Calculated properties

AM05 predicts that O4SnV [Cmmm] ((1,1) superlattice) has a net magnetic moment of 0.17 μB/atom.
PBEsol gives Co3Ir4Ni3 [P4/mmm] ((1,1) superlattice) (remark: doubtful) a net magnetic moment of 0.46 μB/atom.